formula; symmetry; case; functional; remark; isotropic ²⁷Al hyperfine coupling a [MHz]; axial ²⁷Al hyperfine coupling b (A∥ = a + 2b) [MHz]
theta-aluminum oxide; C2/m, monoclinic; nitrogen–vacancy complex (N_O–V_O), charge 0, spin 1/2, on the O site with 3 Al at a mean 1.83 Å and the O site with 4 Al at a mean 1.93 Å, about Cs symmetry, nucleus: Al with 4 O at 1.87 to 1.95 Å and 1 N at 1.89 Å, 3.43 Å from the atom with the most spin, mean of 2 alike; PBEsol on HSE06 geometries; "this charge is never the stable one; the isotropic part lacks core polarization"; 13.7; 4.03